Simulation summary

At the optB88-vdW level, ZrMo₂O₈ (space group C2/c) shows a computed bandgap of 2.9 eV.
According to r2SCAN meta-GGA, ScZnPO (space group P4/nmm) has a computed bandgap of 1.1 eV.
According to r2SCAN+SOC, Ta2Ge3 (space group I4/mmm) has a computed bandgap of 0.0 eV.
At the M05-2X level, InAl₄P₅ (space group R3m) (+1% equibiaxial strain in (0001)) shows a computed bandgap of 3.9 eV.
According to vdW-DF-C09, ScGaAlN₃ (space group I4mm) (under uniaxial strain of -1.6% in the [001] direction) has a computed bandgap of 0.8 eV.
According to HSE06 hybrid DFT, BaAs₂Te₄ (space group R-3m) has a computed bandgap of 0.6 eV.
At the HSE03 level, SrCaN₄ (space group C2) shows a computed bandgap of 0.0 eV.
According to HSE06 hybrid DFT, SnGe₃C₈ (space group P3m1) has a computed bandgap of 0.0 eV.